First-principles data

Li<sub>3</sub>U<sub>2</sub>HfS<sub>6</sub> (space group C2/m, monoclinic); r²SCAN; states at Fermi level with spin-orbit coupling: 0.25 per eV per atom
Ir<sub>3</sub>Te<sub>4</sub>S<sub>2</sub> (space group C2/m, monoclinic); r²SCAN; states at Fermi level with spin-orbit coupling: 0.17 per eV per atom
HfNbIr<sub>6</sub> (space group P4/mmm, tetragonal); r²SCAN; states at Fermi level with spin-orbit coupling: 0.48 per eV per atom; cohesive energy with spin-orbit coupling: 7.11 eV/atom
Mg<sub>2</sub>Rh<sub>3</sub>Sn (space group Cmmm, orthorhombic); r²SCAN; states at Fermi level with spin-orbit coupling: 0.26 per eV per atom
Sc<sub>2</sub>BiO (space group P4/nmm, tetragonal); r²SCAN; states at Fermi level with spin-orbit coupling: 0.47 per eV per atom
YAgAuSi<sub>2</sub> (space group I-4m2, tetragonal); r²SCAN; states at Fermi level with spin-orbit coupling: 0.20 per eV per atom
PuRuB<sub>2</sub> (space group Pnma, orthorhombic); r²SCAN; states at Fermi level with spin-orbit coupling: 0.44 per eV per atom
HfNiPd6 (space group P4/mmm); r²SCAN; states at Fermi level with spin-orbit coupling: 0.59 per eV per atom
Hf<sub>2</sub>FeAl (space group P4/mmm, tetragonal); r²SCAN; states at Fermi level with spin-orbit coupling: 0.49 per eV per atom; cohesive energy with spin-orbit coupling: 5.33 eV/atom
Pd<sub>9</sub>Cu<sub>2</sub>Bi (space group P4/mmm, tetragonal); r²SCAN; states at Fermi level with spin-orbit coupling: 0.83 per eV per atom
UNiC<sub>2</sub> (space group P4/nmm, tetragonal); r²SCAN; states at Fermi level with spin-orbit coupling: 0.29 per eV per atom
Na<sub>2</sub>Cr<sub>2</sub>TiTe<sub>6</sub> (space group C2/m, monoclinic); r²SCAN+rVV10; states at Fermi level with spin-orbit coupling: 0.16 per eV per atom
Sc5Sb3 (space group Pnma); r²SCAN; states at Fermi level with spin-orbit coupling: 0.79 per eV per atom
La4Ir2Au (space group Pnma); r²SCAN; states at Fermi level with spin-orbit coupling: 0.62 per eV per atom
W<sub>2</sub>Si (space group I4/mcm, tetragonal); r²SCAN; states at Fermi level with spin-orbit coupling: 0.56 per eV per atom; cohesive energy with spin-orbit coupling: 6.73 eV/atom
IrZnIn (space group Pmmm, orthorhombic); r²SCAN; states at Fermi level with spin-orbit coupling: 0.29 per eV per atom
ThOs2Si2 (space group I4/mmm); r²SCAN; states at Fermi level with spin-orbit coupling: 0.50 per eV per atom
TbPtGe<sub>2</sub> (space group Immm, orthorhombic); r²SCAN; states at Fermi level with spin-orbit coupling: 0.27 per eV per atom
ScPt<sub>7</sub>Ge<sub>2</sub> (space group I4/mmm, tetragonal); r²SCAN; states at Fermi level with spin-orbit coupling: 0.26 per eV per atom
Y<sub>8</sub>PTe<sub>3</sub>Se<sub>3</sub> (space group R-3m, rhombohedral); r²SCAN+rVV10; states at Fermi level with spin-orbit coupling: 0.34 per eV per atom
Ca<sub>2</sub>NiIrSb<sub>2</sub> (space group Ibam, orthorhombic); r²SCAN; states at Fermi level with spin-orbit coupling: 0.45 per eV per atom
LaAu<sub>3</sub>Ga<sub>2</sub> (space group C2/m, monoclinic); r²SCAN; states at Fermi level with spin-orbit coupling: 0.48 per eV per atom
Mg<sub>3</sub>Ir<sub>2</sub>PtIn<sub>3</sub> (space group P-62m, hexagonal); r²SCAN; states at Fermi level with spin-orbit coupling: 0.43 per eV per atom
RuIr<sub>3</sub> (space group I4/mmm, tetragonal); r²SCAN; states at Fermi level with spin-orbit coupling: 0.83 per eV per atom; cohesive energy with spin-orbit coupling: 6.36 eV/atom